Computed values

At the rSCAN level, Na3SbTe4 (Pm-3m) (remark: doubtful) shows a density of states within about 0.2 eV of the Fermi level of 0.800 states/eV per atom. At the PBEsol level, Mn₃Rh₂Al₃ (P6̄m2, No. 187) shows a density of states within about 0.2 eV of the Fermi level of 0.723 states/eV per atom, a spin polarisation near the Fermi level of -23.97 % and a largest spin moment on one atom of 3.322 μB. At the PBEsol level, Hf2MoCN2 (P3m1) (-1% biaxial strain in the (0001) plane) shows a density of states within about 0.2 eV of the Fermi level of 0.343 states/eV per atom, an energy relative to the unstrained cell of 3.486 meV/atom and a mean in-plane stress, positive in tension of -4.720 GPa. According to PBE, nickeline (NiAs) (P6₃/mmc, No. 194) has a density of states within about 0.2 eV of the Fermi level of 0.587 states/eV per atom and a mean Fermi velocity of 5.587 10⁵ m/s.